Simulation summary

formula & space group & case & method & theoretical direct gap Eg,dir [eV] \\
\hline
cristobalite-type BPO4 & I-4 & +3% biaxial strain in the (100) plane, other dimensions held & GGA-PBEsol & 7.110 \\